Crystal, Case, Method, Remark, ¹⁷O C_Q [MHz]
amorphous InGaZnO₄ with a low mass density of 5.24 g cm⁻³, "O atom (bonded to 1 In, 1 Ga and 2 Zn at 1.88 to 2.16 Å), defect-free, quenched sample 7", r2SCAN with semicore states, such values missed their lab check; a learned potential made the glass, 2.38